Crystal & Symmetry & Theory & Cell volume per atom [Å^3/atom] \\
\hline
LiBe$_4$P$_3$ & I$\bar{4}$m2 & DFT (r2SCAN) & 14 \\
MgHf$_2$Ta$_2$C$_2$ & I4/mmm & DFT (r2SCAN) & 16 \\